DFT results

| Compound | Space group | Case | Theory | Remark | Result |
|---|---|---|---|---|---|
| amorphous phase of In-Ga-Zn-O with 3:2:1 cation stoichiometry | - | O atom (bonded to 2 In and 1 Zn; 3.83 Å from the defect) at interstitial H (charge +1; as a hydroxyl; nearest metals Ga at 2.4 Å, Zn at 2.5 Å, Ga at 3.1 Å, In at 3.2 Å and Zn at 3.7 Å) | HSE06 on r2SCAN geometries | such values missed their lab check; a learned potential made the glass | quadrupole coupling C_Q of ¹⁷O 6.36 MHz |
| single Bi atom on freestanding monolayer 1H-MoSe₂ with one Mo and three adjacent Se atoms removed from the upper face | - | - | r2SCAN+rVV10 | this method missed its lab check | binding energy (at its deepest site, against the free atom, positive if bound) 2.54 eV; energy relative to the free atom (at the transition state for passing through) -1.19 eV; energy relative to bulk Bi (at its deepest site) 0.01 eV; energy relative to bulk Bi (at the transition state for passing through) 1.36 eV; energy relative to an adatom on the pristine sheet (at its deepest site) -2.21 eV; energy relative to an adatom on the pristine sheet (at the transition state for passing through) -0.86 eV |
| unimolecular decomposition of TeOCl₂(g) to TeCl₂(g) and O(g) | - | - | PBE0-D3(BJ)//ωB97X-D3(BJ) | not checked against measurements | bond dissociation energy at 0 K 3.62 eV |
| NF₃/α-quartz SiO₂(0001), geminal silanol density 9.7 nm⁻² | - | coverage 0.70 per nm², intact | RPBE-D3//r2SCAN+rVV10 | the same calculation in r2SCAN+rVV10 missed its lab check | adsorption energy (negative if bound) -0.10 eV |
| ScSi | Cmcm | (001)-oriented surface, axes: 4.0 × 9.9 × 3.7 Å | r2SCAN+rVV10//rev-vdW-DF2 | not checked against measurements | work function 3.8 eV |
| amorphous SiOₓ with x = 1.75 (modelled as Si40O70) | - | reaction Si-O + H2O → Si-OH + H-O of one molecule with one Si-O bond, at one 1.63 Å bond picked as typical, with the attacked Si bonded to 4 O, and the leaving O to 2 Si at an angle of 139° to the bond | r2SCAN+rVV10 | barely checked against measurements; the glass is a bond-switching model; probably about 0.2 eV too low, to judge by coupled cluster on molecules; the highest of 2 saddles; a higher saddle may lie on the way | transition-state energy (relative to the free gas and the empty glass) 1.46 eV; activation barrier (from the molecule's lowest state beside the bond) 2.08 eV |
| reaction cod* → cyclo[CH2CH2CHCHCH2CHCHCH]* + H* on Rh(111) | - | cod: 1,5-cyclooctadiene | harmonic transition-state theory on optB88-vdW//rev-vdW-DF2 | the same calculation in rev-vdW-DF2 missed its lab check on barriers | log10 of the forward rate constant in s⁻¹ (200 °C) 10.6; log10 of the forward rate constant in s⁻¹ (300 °C) 11.0; log10 of the forward rate constant in s⁻¹ (400 °C) 11.3; log10 of the backward rate constant in s⁻¹ (300 °C, per site at unit coverages) 5.3; log10 of the reaction probability per collision from the gas (300 °C) 0.0 |
| bare Ru(0001) | - | surface Ru atom (bonded to 9 Ru, and to N of the adsorbate; 0.1 Å above the adsorbate-free surface's top heavy atom) beside intact adsorbed N2, coverage 0.99 per nm² | PBEsol ΔSCF on r2SCAN+rVV10 geometries | - | core-level Ru 3d5/2 binding energy (from the Fermi level, calibrated to one measured line) 279.90 eV; core-level Ru 3d5/2 binding-energy shift (relative to the substrate's own line) -0.10 eV |
| silicon-rich amorphous SiN:H network in which H makes up 13% of the atoms (Si₅₂N₅₆H₁₆ cell) | - | reaction Si-H + H2O → Si-OH + H2 of one molecule with one Si-H bond, at one 1.48 Å bond picked as typical, with the attacked Si bonded to 1 H and 3 N, and the leaving H to 1 Si | PBE0-D3(BJ) on r2SCAN+rVV10 geometries | barely checked against measurements; the glass is a bond-switching model; probably about 0.2 eV too low, to judge by coupled cluster on molecules | transition-state energy (relative to the free gas and the empty glass) 1.31 eV; activation barrier (from the molecule's lowest state beside the bond) 1.82 eV |
| thiophene adsorbed on bare Cu2O(111) | - | coverage 0.81 per nm², intact | r2SCAN+rVV10 | - | net Bader charge on the adsorbate 0.06 e; vacuum level shift on adsorption -0.63 eV |
| electron-induced dipolar dissociation of gaseous AlI₃ into I⁻ and AlI₂⁺ | - | - | B2GP-PLYP-D3(BJ)//ωB97X-D3(BJ) | not checked against measurements | thermochemical threshold energy at 0 K 7.52 eV |
| bare Mo(110) | - | reaction Ru(dmbd)(CO)3 → Ru(dmbd)(CO)2* + CO* (Ru(dmbd)(CO)3 = tricarbonyl(2,3-dimethylbutadiene)ruthenium), 1.12 nm² cell | rev-vdW-DF2//r2SCAN+rVV10 | not checked against measurements | reaction energy (from the separated reactants to the adsorbed products, with the surface annealed) -5.06 eV |
| the gas-phase dissociative electron attachment e⁻ + Co(O)H2 → CoH2 + O⁻ | - | - | r2SCAN-D4//ωB97X-D3(BJ) | not checked against measurements; the double hybrid and the other functionals disagree; a species has a lower, rearranged form; the neutral has a lower form | thermochemical threshold energy at 0 K 2.51 eV |
| ScIr₃B₄ | P6₃/m | r2SCAN structure | PBEsol | - | ballistic conductance per area (across the (0001) plane) 0.169 ×10¹⁵ S/m²; ballistic conductance per area (across the (10-10) plane) 0.128 ×10¹⁵ S/m²; ballistic conductance per area (across the (11-20) plane) 0.127 ×10¹⁵ S/m²; ballistic conductance per area (across the (10-11) plane) 0.159 ×10¹⁵ S/m² |
| hydroxylated monoclinic ZrO2(-111), with 4.5 bridging OH per nm² | - | reaction Ru(tmm)(CO)3 → Ru(tmm)(CO)2* + CO (Ru(tmm)(CO)3 = tricarbonyl(trimethylenemethane)ruthenium) at a full inhibitor layer of (dimethylamino)trimethylsilane (bound by SiMe3(NMe2) + H* → SiC3H9* + C2H7N; 3.0 per nm²), less one molecule per cell,, 1.33 nm² cell, gas at 10 Pa | transition-state theory on optB88-vdW//r2SCAN+rVV10 | not checked against measurements; an unconfirmed saddle; with estimated vibrations | log10 of the net rate per site in s⁻¹, ignoring competing reactions (150 °C) -11.9; log10 of the net rate per site in s⁻¹, ignoring competing reactions (250 °C) -9.7; log10 of the net rate per site in s⁻¹, ignoring competing reactions (350 °C) -8.3 |
| gaseous Pt(SiH2Cl)Cl3(CO)2 | - | - | ωB97X-D3(BJ) | - | dipole moment 2.43 D |
| surface reaction Ta(NH₂)F(ads) + H(ads) → Ta(NH₂)(ads) + HF(ads) on N-terminated ε-TaN(101̄1) | - | - | optB88-vdW//rev-vdW-DF2 | the same calculation in rev-vdW-DF2 missed its lab check; freeing the products takes more than this barrier; a much lower path may exist; a reactant or product has no intact minimum | activation barrier from the separately adsorbed reactants 3.40 eV |
| Si | Fd3̄m | substitutional Co on the Si site at the interstitial-type Frank partial dislocation, Burgers vector 1/3⟨111⟩, line along ⟨110⟩, fault plane (111), core structure: 5/7 ring, with every atom fourfold, one defect per 15.4 Å of line | r2SCAN | - | distance from Co to its nearest atom (in the bulk, charge -1) 2.25 Å; Löwdin charge of Co (in the bulk, charge -1) 0.56 e; Hirshfeld moment of Co (in the bulk, charge -1) 1.36 μB |
| gas-phase reaction Te(iPr)2 + NH3 → Te(iPr)(NH2) + C3H8 | - | - | ωB97M(2)//PBE0-D3(BJ) | not checked against measurements; the barrier from the reactants' complex may be much higher | activation enthalpy at 298 K (one step, from separated reactants) 252.9 kJ/mol |
| Pca2_1 ZrO₂:(Gd,Si) with 12.5% Gd and 6.25% Si on the cation sublattice and 3.12% charge-compensating V_O on the O sublattice | - | stress-free, one quasi-random Zr26Gd4Si2O62 cell | r2SCAN | not checked against measurements; the polar phase is strongly distorted | Hill bulk modulus 180 GPa; Hill shear modulus 78 GPa |
| free pair of neutral palladium and antimony atoms | - | lowest electronic state found, positive if the Sb end is positive | scalar-relativistic r2SCAN | - | dipole moment (2.4 Å apart) -1.70 D |
| porous organosilicate glass (SiCOH) with two methyl groups to three Si (modelled as Si27C18O45H54) | - | one H2 molecule, at one cell's lowest site, centred 3.03 Å from the nearest atom of the undisturbed glass, closest contact H to O 2.82 Å, at rest | r2SCAN+rVV10 | the glass is a bond-switching model | harmonic wavenumber of the guest with the glass held still (highest mode) 4380 cm-1; harmonic wavenumber of the guest with the glass held still (2nd highest mode) 230 cm-1; harmonic wavenumber of the guest with the glass held still (3rd highest mode) 190 cm-1; harmonic wavenumber of the guest with the glass held still (4th highest mode) 150 cm-1; harmonic wavenumber of the guest with the glass held still (5th highest mode) 130 cm-1 |
| AlHI₂ on Al-terminated Al₃Ti(110) | - | - | detailed balance with unit sticking on r2SCAN+rVV10//rev-vdW-DF2 | the same calculation in rev-vdW-DF2 missed its lab check on binding energies | log10 of the desorption rate constant in s⁻¹ (200 °C) -8.2; log10 of the desorption rate constant in s⁻¹ (300 °C) -3.8; log10 of the desorption rate constant in s⁻¹ (400 °C) -0.7 |
| sulfur on the Ru sublattice at the Σ3 (111)[11̄0] symmetric tilt grain boundary in RuAl with the CsCl structure | - | 1.62 solute atoms per nm² | r2SCAN | not checked against measurements | segregation energy from the same sort of site in bulk RuAl (negative if bound) (most stable site) -1.33 eV |